We ran rVV10 on a substitutional Au impurity at the Hf site (Au_{Hf}) (13-fold site) in Hf3 Te2 (I4/mmm) (site fraction 1/15) and found that its density of states within about 0.4 eV of the Fermi energy is 0.571 states/eV per atom.

When a (100)-oriented surface of Ge3 N4 O3 Y2 (P-421m) (7.8 Å thick layer) is calculated with DFT-HSE06, the electron affinity is 3.2 eV.

We ran rVV10 on As substituting for Se (site 3 of 3) in In4Se3S (P63mc) (1 in 18) (remark: doubtful) and found that its net μ_spin per cell is 0.110 μ_B and its largest local spin magnetic moment μ_spin is 0.028 μ_B.

We ran DFT-PBEsol on ScRhCuAl (F-43m) and found that its lowest zone-center optical phonon frequency (negative if imaginary) is 121.3 cm-1.

We ran r²SCAN+D3(BJ)-ATM on a substitutional vanadium impurity at the W site in Ba2 O5 W1 (Pnma) (site fraction 1/4) and found that its substitutional energy is 2.0 eV.

We ran DFT-HSE06 on a (11-20) film of C2 Ta2 V1 (approximately 9 Å thick, indexed in the ordered unit cell, with Ti on the outermost Ta sites) and found that its WF is 3.3 eV.

When the (11-20) surface of PdNi2InSb (P3m1) (4.2 Å film) is calculated with DFT-r2SCAN, the WF is 4.5 eV.

When ordered CaAl0.25Ga0.75AsO (Cm) is calculated with MACE-MPA-0+D3(BJ) (machine-learned potential), the formation energy is -1.8 eV/atom.

When Hg2 Se1 Te2 Zn1 (C2) is calculated with AM05, the average electron effective mass is 0.30 m_0.

We ran DFT-r2SCAN on ordered In0.5GaAl0.5NP (Pm) and found that its volume is 17 A^3/atom.

We ran DFT-r2SCAN on FrAgSnCl2F4 (C2) (remark: doubtful) and found that its hole conductivity effective mass (directional harmonic mean) is 6.381 m_0.

We ran DFT-HSE06 on ordered CdTe0.25S0.5Se0.25 (Cm) and found that its energy of mixing ΔE_mix (reference states: Cd4S3Se and Cd4Te3Se, both in space group Cm) is 22.37 meV/atom.